Calculated properties

Q: What does MACE-MPA-0 (machine-learned potential) give for CaLa4Zn5 (P4/mmm)?
A: The incompressibility is 39 GPa.

Q: What does HSE06 give for copper incorporated on the gold sublattice (Cu_Au) in Ba2Pd4AuGe3 (P-4m2) (1/4 substitution)?
A: The N(E) within ~0.4 eV of E_F is 0.420 states/eV per atom.

Q: What does PBEsol+DMFT give for cobalt incorporated on the copper sublattice (Co_Cu) in stannite Cu2CdSnTe4 (1/8 substitution)?
A: The largest paramagnetic-state d-shell local moment at long times is 1.916 Bohr magnetons and the largest equal-time local magnetic moment of any d shell is 1.989 Bohr magnetons.

Task: estimate the r2SCAN result for Co3Si (P63/mmc).
Answer: N(E) within ~0.4 eV of E_F 1.057 states/eV per atom

Q: What does PBEsol give for iodine incorporated on the bromine sublattice (I_Br) in Ba3InSe4Br (Fmmm) (1/4 substitution)?
A: The energy of substitution is 0.7 eV.

Q: What does r2SCAN give for Lu substituting for Zr (6-fold site) in hexagonal ZrO (P-62m) (1 in 18)?
A: The energy of substitution is -0.4 eV.

Task: estimate the SevenNet-l3i5 (machine-learned potential) result for the (10-10) surface of Ti2GaC MAX phase (P63/mmc) (5.3 Å film).
Answer: surface formation energy 1.9 J/m^2

Task: estimate the mBEEF result for plutonium incorporated on the uranium sublattice (Pu_U) in K2UO4 (I4/mmm) (1/5 substitution).
Answer: computed energy gap between occupied and unoccupied states 0.251 eV